Within optB88-vdW//r²SCAN+rVV10, the reaction [C5H14NSi]* + HfCpCl3 → Cl* + [C5H14NSi]Hf(C5H5)Cl2* (HfCpCl3 = trichloro(cyclopentadienyl)hafnium) at a full inhibitor layer of (dimethylamino)trimethylsilane (bound by SiMe3(NMe2) → SiC5H14N* + ½ H2; 1.9 per nm²) on clean Ru(0001) surface (1.57 nm² cell) (remark: not checked against measurements) is found to have a reaction energy from the separated reactants to the adsorbed products of -0.11 eV.

the reaction Mo((CH3)3CN)2* + O* → Mo(CH3C(CH2)(CH3)N)((CH3)3CN)* + OH* on Mo(110) was studied in RPBE//rev-vdW-DF2 (remark: this method puts whole depositions too far uphill; a ligand is bound by another atom than usual), where its energy of reaction with all species adsorbed separately equals 0.58 eV.